- a-InGaZnO4 at a low density of 4.75 g/cm³, Ga atom (bonded to 4 O; 3.12 Å from the defect) at an O vacancy (charge 0; the missing O was bonded to 1 In and 2 Zn; nearest metals In at 2.0 Å, Zn at 2.2 Å, Zn at 2.6 Å, Ga at 3.1 Å and Ga at 3.3 Å): LAK on r2SCAN geometries (remark: such values missed their lab check; a learned potential made the glass; includes a lasting rearrangement of the glass) C_Q (e²qQ/h) of ⁷¹Ga 20.3 MHz